First-principles data

## H-terminated Si(111) (one H per surface Si atom), etch step (*Si)SiHCl2 → *SiH + SiCl2(g) (SiCl2 leaving), 1.15 nm² surface cell
HSE06-D3(BJ)//r2SCAN+rVV10 results
remark: r2SCAN+rVV10 missed its lab check on barriers
E$_{a}$: 2.01 eV
reverse barrier from the adsorbed products: 0.42 eV
effective barrier (largest energy rise from an earlier to a later state along the pathway, including desorption): 2.15 eV

## amorphous SiO$_{2}$ with 4.1×10¹⁴ OH/cm², reaction O-H* + SiH(NMe2)3 → O-SiH(NMe2)2* + HNMe2 (SiH(NMe2)3 = tris(dimethylamino)silane), 1.45 nm² supercell
HSE06-D3(BJ)//r2SCAN+rVV10 results
remark: r2SCAN+rVV10 missed its lab check on barriers; one patch of a glass that a learned potential made; the slab has a lower form
E$_{TS}$ − E$_{IS}$, with the adsorbed state as initial state (IS): 0.72 eV
ΔE‡ relative to the separated reactants: -0.62 eV

## Cl-covered Ge(001)-2×1, reaction Si (second layer) + Ge (top layer) → Si (top layer) + Ge (second layer) (direct exchange between the top two layers; the two bonded atoms swap places directly, with no adatom or vacancy to help), 2.56 nm² cell
RPBE//r2SCAN+rVV10 results
remark: not checked against measurements
E$_{a}$: 2.30 eV
activation energy for the back reaction: 2.63 eV

## Br-terminated Ge(100)-(2×1) (one Br per dimer atom), etch step (*Ge)2GeBr2 + HF(g) → (*Ge)GeBr2F + *GeH (HF breaking the Ge-Ge back bond; once the site has reacted with 1 Br2), 1.28 nm² surface cell
RPBE//r2SCAN+rVV10 results
remark: r2SCAN+rVV10 missed its lab check on barriers; a barrierless path may exist; a higher saddle may lie on the way; includes the strain of a crowded layer; other bonds change too; the saddle covers only a later part of the step
E(TS) − E(adsorbed reactants): -0.20 eV
saddle-point energy relative to the separated-reactant asymptote: 0.16 eV
effective activation energy E$_{a}$,eff (greatest rise from any state to any later state): 0.36 eV

## amorphous HfO$_{2}$ with 6.7×10¹⁴ OH/cm², reaction C3H9OSi* + H2O → C3H10OSi + OH* at a full inhibitor layer of (dimethylamino)trimethylsilane (bound by SiMe3(NMe2) + H* → SiC3H9* + C2H7N; 2.5 per nm²), 1.19 nm² supercell
optB88-vdW//r2SCAN+rVV10 results
remark: r2SCAN+rVV10 missed its lab check on layers' densities and losses; one patch of a glass that a learned potential made
E$_{TS}$ − E$_{IS}$, with the adsorbed state as initial state (IS): 1.07 eV
ΔE‡ relative to the separated reactants: 0.12 eV
E(adsorbed products) − E(separated reactants): -0.14 eV
reaction energy from the separated reactants to the separated products: 0.60 eV
product desorption energy: 0.74 eV

## amorphous Si$_{3}$N$_{4}$, surface groups: 4.3 NH$_{2}$/nm² + 4.3 NH/nm², reaction N-H* + RuO4 → N-RuO3(OH)*, 1.16 nm² supercell
rev-vdW-DF2//r2SCAN+rVV10 results
remark: r2SCAN+rVV10 missed its lab check on barriers; a lower path may exist; a spin crossing wasn't calculated; an electron probably moves on adsorption; its edge-sharing tetrahedra may be unusually reactive; its electronic state is in doubt; one patch of a glass that a learned potential made; the slab has a lower form
E$_{TS}$ − E$_{IS}$, with the adsorbed state as initial state (IS): 1.18 eV